{"formula": "Fe1 Ga1 Rh1 Ta1", "sg": "F-43m, no. 216", "xc": "DFT (r2SCAN)", "log-log slope of magnetic moment versus volume": 1.97, "bulk modulus B [GPa]": 208}
{"formula": "Si3 Ti2 Zr3", "sg": "P6_3/mcm, no. 193", "xc": "DFT (r2SCAN)", "log-log slope of magnetic moment versus volume": 3.83, "bulk modulus B [GPa]": 138}
{"formula": "Cr1 Fe1 Ga2 Rh4", "sg": "P4/mmm, no. 123", "xc": "DFT (r2SCAN)", "log-log slope of magnetic moment versus volume": 0.26, "bulk modulus B [GPa]": 215}
{"formula": "Bi2 Cr1 S4", "sg": "C2/m, no. 12", "xc": "DFT (r2SCAN)", "log-log slope of magnetic moment versus volume": 0.06, "bulk modulus B [GPa]": 33.3}